DFT results

| Compound | Space group | Case | Theory | Remark | kL (300 K, defect conc. 1e17 cm⁻³) [W/mK] | Lattice component of the thermal conductivity at 300 K with 1 × 10¹⁸ defects per cm³ [W/mK] | κph (T = 300 K, n_def = 1 × 10¹⁹ cm⁻³) [W/mK] | Lattice thermal conductivity at 300 K for a defect concentration of 1 × 10²⁰ cm⁻³ [W/mK] | κ_lat(300 K) at a defect concentration of 1×10²¹ cm⁻³ [W/mK] |
|---|---|---|---|---|---|---|---|---|---|
| 4H-SiC | P63mc | interstitial H, 4H polytype, charge -1, no free-carrier scattering, averaged over directions | HSE06 (partly with r²SCAN force constants) + T-matrix and Boltzmann transport | the same calculation in r2SCAN missed its lab check on dopants that give free carriers; the defect's scattering is probably a little low | 471 | 466 | 425 | 290 | 140 |